K3Ag3BiP (R3m) was studied in SevenNet-0 (machine-learned potential), where its atomic volume equals 31.2 Å³ per atom.